First-principles data

1. NbW<sub>3</sub>Se<sub>3</sub>S<sub>5</sub> (Pm, #6): LDA (remark: doubtful: it includes the strain energy of another functional's geometry) E<sub>f</sub> -0.78 eV per atom